First-principles data

Calculations on the (11-20) facet of Ga$_2$Te$_3$ (gallium(III) telluride) (No. 166) (8.1 Å thick film) with GGA-PBEsol yield an average nearest-neighbour interatomic distance of 2.621 angstrom, a film thickness (nucleus to nucleus) of 9.283 angstrom and a minimum interatomic distance of 2.574 angstrom.

Calculations on the C40 tantalum disilicide(0001) surface (No. 180) (6.6 Å thick film) with GGA-PBE yield an average nearest-neighbour interatomic distance of 2.610 angstrom, a film thickness (nucleus to nucleus) of 4.555 angstrom and a minimum interatomic distance of 2.560 angstrom.

Calculations on the (100) surface of Co3Al8 (C2/m) (8.0 Å film) with DFT-LDA yield an average nearest-neighbour interatomic distance of 2.390 angstrom, a film thickness (nucleus to nucleus) of 7.554 angstrom and a minimum interatomic distance of 2.341 angstrom.

Calculations on the (100) surface of orthorhombic NiGe (Pnma) (13.5 Å film) with GGA-PBE yield an average nearest-neighbour interatomic distance of 2.367 angstrom, a film thickness (nucleus to nucleus) of 12.72 angstrom and a minimum interatomic distance of 2.330 angstrom.

With GGA-PBEsol, we obtain for a (100) thin film of Ca$_3$Hg$_2$ (around 8 angstroms thick, outermost mercury swapped out for magnesium) an average nearest-neighbour interatomic distance of 3.149 angstrom, a distance between the outermost atomic planes of 6.703 angstrom and a distance from a substituted site to the nearest host atom in the film of 3.144 angstrom.

With r²SCAN, we obtain for the Cs$_4$CdAsP(11-20) surface (No. 160) (6.2 Å thick film) an average nearest-neighbour interatomic distance of 3.058 angstrom, a film thickness (nucleus to nucleus) of 4.199 angstrom and a minimum interatomic distance of 2.394 angstrom.

With GGA-PBE, we obtain for the (0001) surface of Sr3CrN3 (P63/m) (5.3 Å film) (remark: doubtful) an average nearest-neighbour interatomic distance of 2.093 angstrom, a film thickness (nucleus to nucleus) of 2.594 angstrom and a minimum interatomic distance of 1.730 angstrom.

Calculations on the rock-salt yttrium nitride(001) surface (No. 225) (14.7 Å thick film) with GGA-PBE yield an average nearest-neighbour interatomic distance of 2.380 angstrom, a film thickness (nucleus to nucleus) of 12.12 angstrom and a minimum interatomic distance of 2.341 angstrom.

With GGA-PBE, we obtain for the NiAs$_2$O$_6$(11-20) surface (No. 162) (7.3 Å thick film) an average nearest-neighbour interatomic distance of 1.820 angstrom, a film thickness (nucleus to nucleus) of 6.942 angstrom and a minimum interatomic distance of 1.741 angstrom.

Calculations on the LuScNi$_2$Sb$_2$(11-20) surface (No. 160) (6.5 Å thick film) with GGA-PBEsol yield an average nearest-neighbour interatomic distance of 2.559 angstrom, a film thickness (nucleus to nucleus) of 4.604 angstrom and a minimum interatomic distance of 2.461 angstrom.

Calculations on a 2D sheet of WS$_3$ (tungsten trisulfide) (No. 130) (1 layer thick) with r2SCAN+D3(BJ) yield an average nearest-neighbour interatomic distance of 2.195 angstrom, a distance between the outermost atomic planes of 5.533 angstrom and a unit-cell edge length a of 5.791 angstrom.

With PBE+D3(BJ), we obtain for a 2D sheet of AsP (No. 5) (2-layer stack) an average nearest-neighbour interatomic distance of 2.307 angstrom, a distance between the outermost atomic planes of 7.687 angstrom and a mean interlayer d-spacing of 5.230 angstrom.

With GGA-PBE, we obtain for the α-quartz silica(0001) surface (7.4 Å thick film) an average nearest-neighbour interatomic distance of 1.592 angstrom, a film thickness (nucleus to nucleus) of 6.662 angstrom and a minimum interatomic distance of 1.526 angstrom.

Calculations on the ZrNiSi$_2$(100) surface (No. 31) (3.8 Å thick film) with GGA-PBEsol yield an average nearest-neighbour interatomic distance of 2.401 angstrom, a film thickness (nucleus to nucleus) of 2.284 angstrom and a minimum interatomic distance of 2.281 angstrom.

With GGA-PBE, we obtain for the MnP-type vanadium arsenide(001) surface (9.4 Å thick film) an average nearest-neighbour interatomic distance of 2.453 angstrom, a film thickness (nucleus to nucleus) of 8.827 angstrom and a minimum interatomic distance of 2.413 angstrom.

Calculations on the ordered GaAs$_{0.8}$Sb$_{0.2}$(11-20) surface (No. 160) (8.3 Å thick film) with GGA-PBE yield an average nearest-neighbour interatomic distance of 2.495 angstrom, a film thickness (nucleus to nucleus) of 7.368 angstrom and a minimum interatomic distance of 2.457 angstrom.

Calculations on the CuPt-type GaAs$_{0.5}$Sb$_{0.5}$(11-20) surface (6.2 Å thick film) with GGA-PBEsol yield an average nearest-neighbour interatomic distance of 2.507 angstrom, a film thickness (nucleus to nucleus) of 4.874 angstrom and a minimum interatomic distance of 2.443 angstrom.

With GGA-PBE, we obtain for a (111) thin film of PtNi$_3$ (around 8 angstroms thick, outermost platinum swapped out for aluminum) an average nearest-neighbour interatomic distance of 2.520 angstrom, a distance between the outermost atomic planes of 6.314 angstrom and a distance from a substituted site to the nearest host atom in the film of 2.568 angstrom.

With r²SCAN, we obtain for the (010) facet of hydrophilite (calcium chloride) (12.8 Å thick film) an average nearest-neighbour interatomic distance of 2.706 angstrom, a film thickness (nucleus to nucleus) of 12.23 angstrom and a minimum interatomic distance of 2.657 angstrom.

Calculations on the (010) surface of FeNiB2 (Pmn21) (10.4 Å film) with GGA-PBE (remark: doubtful) yield an average nearest-neighbour interatomic distance of 1.946 angstrom, a film thickness (nucleus to nucleus) of 9.246 angstrom and a minimum interatomic distance of 1.800 angstrom.

Calculations on the WMo$_2$(10-10) surface (No. 164) (15.3 Å thick film) with DFT-LDA yield an average nearest-neighbour interatomic distance of 2.610 angstrom, a film thickness (nucleus to nucleus) of 13.65 angstrom and a minimum interatomic distance of 2.493 angstrom.

With r²SCAN, we obtain for the (11-20) facet of PbS (lead sulfide) (No. 186) (6.2 Å thick film) an average nearest-neighbour interatomic distance of 2.610 angstrom, a film thickness (nucleus to nucleus) of 3.880 angstrom and a minimum interatomic distance of 2.501 angstrom.

Calculations on the VMoN$_2$(10-10) surface (No. 164) (4.8 Å thick film) with r²SCAN yield an average nearest-neighbour interatomic distance of 2.021 angstrom, a film thickness (nucleus to nucleus) of 3.692 angstrom and a minimum interatomic distance of 1.969 angstrom.

Calculations on the Mo$_5$As$_4$(110) surface (No. 87) (20.3 Å thick film) with GGA-PBEsol yield an average nearest-neighbour interatomic distance of 2.509 angstrom, a film thickness (nucleus to nucleus) of 18.33 angstrom and a minimum interatomic distance of 2.453 angstrom.

With GGA-PBEsol, we obtain for the C49 titanium disilicide(001) surface (3.6 Å thick film) an average nearest-neighbour interatomic distance of 2.441 angstrom, a film thickness (nucleus to nucleus) of 1.971 angstrom and a minimum interatomic distance of 2.359 angstrom.

Calculations on the ordered Cd$_{0.5}$Zn$_{0.5}$S(11-20) surface (No. 156) (7.9 Å thick film) with r²SCAN yield an average nearest-neighbour interatomic distance of 2.339 angstrom, a film thickness (nucleus to nucleus) of 6.582 angstrom and a minimum interatomic distance of 2.250 angstrom.

With r²SCAN, we obtain for the (110) surface of InGa2P3 (Cmc21) (11.6 Å film) an average nearest-neighbour interatomic distance of 2.368 angstrom, a film thickness (nucleus to nucleus) of 11.25 angstrom and a minimum interatomic distance of 2.288 angstrom.

With r²SCAN, we obtain for a 2D sheet of In$_4$Te$_2$SeS an average nearest-neighbour interatomic distance of 2.661 angstrom, a distance between the outermost atomic planes of 5.757 angstrom, a unit-cell edge length a of 4.155 angstrom, a lattice constant b of 7.145 angstrom, an average distance from Se to its 3 nearest neighbors of 2.661 angstrom and an average distance from Te to its 3 nearest neighbors of 2.835 angstrom.

With GGA-PBEsol, we obtain for the Ag$_2$Cu$_3$Al$_5$(010) surface (No. 12) (4.1 Å thick film) an average nearest-neighbour interatomic distance of 2.535 angstrom, a film thickness (nucleus to nucleus) of 2.722 angstrom and a minimum interatomic distance of 2.499 angstrom.

With GGA-PBE, we obtain for the (010) facet of Ta$_2$O$_5$ (tantalum pentoxide) (No. 65) (6.6 Å thick film) an average nearest-neighbour interatomic distance of 1.939 angstrom, a film thickness (nucleus to nucleus) of 4.551 angstrom and a minimum interatomic distance of 1.892 angstrom.

Calculations on the (100) surface of MgCd4Se5 (I-4m2) (4.3 Å film) with GGA-PBEsol yield an average nearest-neighbour interatomic distance of 2.548 angstrom, a film thickness (nucleus to nucleus) of 2.667 angstrom and a minimum interatomic distance of 2.504 angstrom.

With DFT-LDA, we obtain for the RuCoAl$_2$(001) surface (No. 4) (9.3 Å thick film) an average nearest-neighbour interatomic distance of 2.395 angstrom, a film thickness (nucleus to nucleus) of 7.704 angstrom and a minimum interatomic distance of 2.344 angstrom.